Formula  Case  Method  Remark  Total calcium spin population [electrons]  Total hafnium spin population [electrons]  Total oxygen spin population [electrons]  Total sulfur spin population [electrons]
monoclinic HfO2  Ca_{Hf}–S_{O}, -1 charge state, spin-1/2, at the O site with 3 Hf neighbors at an average distance of 2.08 Å, near-C1 symmetry  DD-PBE0 on HSE06 geometries  this charge is never the stable one  0.02  0.00  0.40  0.58